Formula & Symmetry & Case & Theory & Remark & Average volume per atom [A^3/atom] \\
\hline
Ba2FePbO6 & Fm-3m, No. 225 & at 6 GPa & PBEsol+U & not the ground state & 13 \\